Calculated properties

With DD-PBE0 on HSE06 geometries, we obtain for a defect pair of manganese at the gallium position and aluminum at the gallium position in gallium nitride (GaN) (charge +1, spin 3/2, about C1 symmetry, nucleus: Ga with 4 N at 1.93 to 1.95 Å, 3.24 Å from the atom with the most spin) an e²qQ/h for ⁶⁹Ga of 7.88 MHz and a N↑ − N↓ in the atom's Voronoi cell of 0.014 electrons.